ThS2Br2 [P-1, triclinic]
functional: r2SCAN+rVV10
me*: 17.00 m_0

CsInMo2O8 [P-3m1, trigonal]
functional: r2SCAN
Mo 4d electron count per atom (filled states): 3.4
barycentre of the filled part of the Mo 4d band referenced to the valence band edge Ev: -3.21 eV
O 2p electron count per atom (filled states): 4.8
barycentre of the filled part of the O 2p band referenced to the valence band edge Ev: -1.56 eV

Pd7SnP2Te2 [I4/mmm, tetragonal]
functional: r2SCAN
P 3p electron count per atom (filled states): 3.4
centroid of the occupied P 3p PDOS (EF = 0): -4.33 eV
Te 5s electron count per atom (filled states): 1.8
centroid of the occupied Te 5s PDOS (EF = 0): -11.61 eV
Te 5p electron count per atom (filled states): 4.1
centroid of the occupied Te 5p PDOS (EF = 0): -3.41 eV

ScRhPtCu [Pmmm, orthorhombic]
functional: r2SCAN
stiffness matrix element C11: 250 GPa
stiffness matrix element C12: 146 GPa
stiffness matrix element C13: 146 GPa
stiffness matrix element C22: 250 GPa
stiffness matrix element C23: 141 GPa
stiffness matrix element C33: 259 GPa

BaMg3Au [P2_1/m, monoclinic]
functional: r2SCAN
E_f: -0.32 eV per atom

NaCm(CO3)2 [Pmc21]
functional: r2SCAN shifted to the HSE06 gap
E_onset (direct absorption, α = 1/μm): 6.40 eV
calculated absorption edge offset above Eg: 0.13 eV
E_onset (direct absorption, α = 10/μm): 7.10 eV
α_dir(589 nm): 0.00 per μm
ideal solar cell efficiency η (thickness L = 0.5 μm, direct absorption): 0.0 %

C6H8MnN8O4 [Pnnm, orthorhombic]
functional: r2SCAN+rVV10
minimum N–H interatomic distance: 1.02 Å
minimum C–H interatomic distance: 1.08 Å
minimum C–O interatomic distance: 1.25 Å
minimum C–N interatomic distance: 1.31 Å
minimum Mn–O interatomic distance: 2.17 Å

CeCoGeH [P4/nmm, tetragonal]
functional: HSE06
calculated band gap: 0.00 eV

(NH4)3P3O6N3H3·H2O [P2_1, monoclinic]
functional: r2SCAN+rVV10
E_f: -1.00 eV per atom

RhSiTe3 [R-3, rhombohedral]
functional: r2SCAN+rVV10
ab-plane effective electron mass: 0.27 m_0
me* along c: 0.57 m_0

ordered LaSb0.8As0.2 [I4/mmm, tetragonal]
functional: r2SCAN+rVV10
position of the reflectivity dip: 620 nm
reflectance at the dip minimum: 34 %

CsRhUS3 [Cmcm, orthorhombic]
functional: r2SCAN+rVV10
calculated band gap: 0.00 eV

Cs2CdSiSe4 [Fddd, orthorhombic]
functional: r2SCAN+rVV10
barycentre of the filled part of the Se 4p band referenced to the valence band edge Ev: -1.74 eV

ordered Hg0.5Cd0.5S [R-3m, rhombohedral]
functional: r2SCAN+rVV10
E_f: -0.41 eV per atom

Cu2HgSiTeS3 [Cm, monoclinic]
functional: r2SCAN shifted to the HSE06 gap
calculated absorption edge offset above Eg: 0.09 eV
E_onset (direct absorption, α = 10/μm): 2.33 eV
α_dir(589 nm): 7.9 per μm
ideal solar cell efficiency η (thickness L = 0.5 μm, direct absorption): 29.7 %

CaMg6MnO8 [P4/mmm, tetragonal]
functional: r2SCAN+U
in-plane (ab) hole effective mass: 1.7 m_0

Ca2Pd5Bi [I4mm, tetragonal]
functional: r2SCAN
Pd 4d electron count per atom (filled states): 9.6
centroid of the occupied Pd 4d PDOS (EF = 0): -2.70 eV
Bi 6s electron count per atom (filled states): 1.8
centroid of the occupied Bi 6s PDOS (EF = 0): -11.41 eV
Bi 6p electron count per atom (filled states): 3.5
centroid of the occupied Bi 6p PDOS (EF = 0): -3.67 eV

FeTaO4 [Pna2_1, orthorhombic]
functional: r2SCAN+U
average partial charge on iron by Bader partitioning: 1.97 e
average partial charge on tantalum by Bader partitioning: 3.04 e
average partial charge on oxygen by Bader partitioning: -1.25 e

La2RhAgBi4 [P-4m2]
functional: r2SCAN+rVV10
CIELAB lightness: 75
a* coordinate in CIELAB color space: 1
CIE 1976 b* coordinate: 7
CIE 1976 a,b chroma: 7

ordered Rb0.5Li0.5Br [Cmcm, orthorhombic]
functional: r2SCAN+rVV10 shifted to the HSE06 gap
na(589 nm): 1.68
RI at 589 nm (along b): 1.69
index of refraction for c-polarized light (589 nm): 1.68

La2PdZnAs2O2 [P-4m2, tetragonal]
functional: r2SCAN
V/N: 18.8 Å³ per atom

La4Pd12Ge [Im-3m]
functional: r2SCAN
Ge 4s electron count per atom (filled states): 1.3
centroid of the occupied Ge 4s PDOS (EF = 0): -9.72 eV
Ge 4p electron count per atom (filled states): 2.9
centroid of the occupied Ge 4p PDOS (EF = 0): -3.62 eV

KSc3Cr2O8(OH)6 [R-3m, rhombohedral]
functional: r2SCAN
O 2p electron count per atom (filled states): 4.8
barycentre of the filled part of the O 2p band referenced to the valence band edge Ev: -2.04 eV
H 1s electron count per atom (filled states): 0.3
barycentre of the filled part of the H 1s band referenced to the valence band edge Ev: -4.88 eV

Fe2CoGe [P4/mmm, tetragonal]
functional: r2SCAN
zz component of the Ge electric-field-gradient tensor in its principal axis system: -0.41 ×10²¹ V/m²
electric field gradient asymmetry η at the germanium nucleus: 0.00
size of the Ge NMR quadrupolar coupling CQ: 1.92 MHz
maximum germanium nuclear quadrupole resonance (NQR) frequency: 0.321 MHz

Sc2ZrS [R3m, rhombohedral]
functional: r2SCAN
hyperbolic spectral bandwidth Δ(ħω): 0.00 eV
average interband dielectric loss factor ε″ over the 800–2500 nm band: 29

LaGe2 [Cmmm, orthorhombic]
functional: r2SCAN
position of the reflectivity dip: 610 nm
reflectance at the dip minimum: 47 %

Y5Au2Bi [I4/mcm, tetragonal]
functional: r2SCAN
ε2^inter(0.5 eV): 45
ε2^inter(0.75 eV): 43
ε2^inter(1 eV): 35
ε2^inter(1.25 eV): 26
ε2^inter(1.5 eV): 19
ε2^inter(2 eV): 12

NiPd3Sb12 [R-3]
functional: r2SCAN+rVV10
partial DOS of Ni 3d states at EF per eV and Ni atom: 0.81
partial DOS of Pd 4d states at EF per eV and Pd atom: 0.40
partial DOS of Sb 5s states at EF per eV and Sb atom: 0.11
partial DOS of Sb 5p states at EF per eV and Sb atom: 0.43

Tutton's salt Rb2Cr(SO4)2·6H2O
functional: r2SCAN+U
spontaneous magnetization: 0.13 T

CsBi(SeO4)2 [R-3, rhombohedral]
functional: r2SCAN
E_f: -1.11 eV per atom

Hf3NiPt2Al3 [P-62m, hexagonal]
functional: r2SCAN
B0: 170 GPa

CeAmS3 [Pnma]
functional: HSE06
calculated band gap: 1.43 eV